{"compound": "α-cristobalite SiO2(101) with 4.9 single silanols per nm²", "system": "loss peak (mostly the O-H stretch of hydrogen-bonded OH bonded to Si; the higher in wavenumber of 2 such) in the infrared difference spectrum (after less before, reacting groups only, field normal to the surface, 20 cm-1 line width) of the step Hf-O-H* + SiH(NMe2)3 → Hf-O-SiH(NMe2)2* + HNMe2 (earlier: HfCl4 binds at O-H and loses Cl as HCl, then H2O replaces the grafted group's Cl with OH, releasing HCl (three times)), 1.6 nm² cell", "method": "r²SCAN+rVV10", "remark": "such values missed their lab check in r2SCAN+rVV10; the product may have lower forms", "vibrational frequency in the harmonic approximation [cm^-1]": 3359}
{"compound": "Si(001)-2×1 with adsorbed H on all spectator sites", "system": "band of the antisymmetric deformation of GeH3 bonded to Si (mixed with the antisymmetric deformation of GeH3 bonded to Ge; 2 modes per cell) at the reacting site after the step Ge2H6(g) → GeH3* + GeH3* (at the two atoms of one dimer (bare Si and bare Ge)), computational cell 2.4 nm² in area", "method": "r²SCAN+rVV10", "remark": "the product may have lower forms", "ω_harm (intensity-weighted mean) [cm^-1]": 879, "harmonic frequency with H replaced by D [cm^-1]": 625}
{"compound": "β-Si3N4(0001) with 6.0 NH2/nm² and 6.0 NH/nm²", "system": "band of the bend of NH bonded to Hf and Si (one mode per cell) at the reacting site before the step N-Hf(NH2)(NEtMe)2* + NH3 → N-Hf(NH2)2(NEtMe)* + HNEtMe (earlier: Hf(NEtMe)4 binds at N-H and loses NEtMe as HNEtMe, then NH3 replaces the grafted group's NEtMe with NH2, releasing HNEtMe), computational cell 1.5 nm² in area", "method": "rev-vdW-DF2", "remark": "such values missed their lab check in r2SCAN+rVV10", "vibrational frequency in the harmonic approximation [cm^-1]": 953}
{"compound": "a-InGaZnO4 terminated by OH at an areal density of 6.9 nm⁻²", "system": "band of the bend of OH bonded to Ga and In (mixed with the W-F stretch of F bonded to W; the 4th highest in wavenumber of 4 such; one mode per cell) at the reacting site after the step O-H* + O-WF5* → (O)2WF4* + HF (earlier: WF6 binds at O-H and loses F as HF), computational cell 1.2 nm² in area", "method": "DFT-PBEsol", "remark": "such values missed their lab check in r2SCAN+rVV10; one small patch, and a learned potential made the glass; the product may have lower forms", "vibrational frequency in the harmonic approximation [cm^-1]": 594}
{"compound": "bare Mo(110)", "system": "band of the skeletal bend at N bonded to two C and two Mo (mixed with the rock of CH3 bonded to N; symmetric Mo-N stretch of N bonded to two C and two Mo; one mode per cell) at the reacting site before the step NMe2* → MeN=CH2* + H* (earlier: NMe2 is adsorbed alone), 1.1 nm² cell", "method": "rev-vdW-DF2", "remark": "such values missed their lab check in r2SCAN+rVV10", "vibrational frequency in the harmonic approximation [cm^-1]": 501}
{"compound": "hafnium zirconium oxide HfZrO4", "space_group": "Pc", "system": "(C_O–Sc_Hf) defect complex, polar orthorhombic phase, Hf and Zr in alternate (001) planes, charge +1, at a 3-fold site of O, C1 symmetry, local vibrational mode: the only one, mainly a stretch of O-C", "method": "PBEsol at r²SCAN's lattice", "remark": "its lab check passed, but had no case like this; the structure may be metastable in r2SCAN; the ground state's spin is unsure", "harmonic vibrational frequency (96-site supercell, single k-point) [cm^-1]": 982}
{"compound": "bare Ru(0001)", "system": "band of the bend of CH bonded to two C and Ru (the 2nd highest in wavenumber of 6 such; one mode per cell) at the reacting site after the step RuCp2 → C10H9Ru* + H* (RuCp2 dissociates at a C-H bond of a ring), 1.0 nm² cell", "method": "DFT-PBEsol", "remark": "such values missed their lab check in r2SCAN+rVV10; the product may have lower forms", "vibrational frequency in the harmonic approximation [cm^-1]": 1219}
{"compound": "hydroxylated monoclinic HfO2(-111), with 2.3 terminal OH and 2.3 bridging OH per nm²", "system": "band of the Hf-O stretch of O bonded to Hf and Mo (mixed with the skeletal bend at Mo bonded to five O; the lower in wavenumber of 2 such; 3 modes per cell) at the reacting site after the step O-MoO2Cl* + H2O → O-MoO2(OH)* + HCl (earlier: MoO2Cl2 binds at O-H and loses Cl as HCl), 1.3 nm² cell", "method": "DFT-PBEsol", "remark": "such values missed their lab check in r2SCAN+rVV10; the product may have lower forms; less sure, as it couples to atoms that were held", "ω_harm (intensity-weighted mean) [cm^-1]": 363}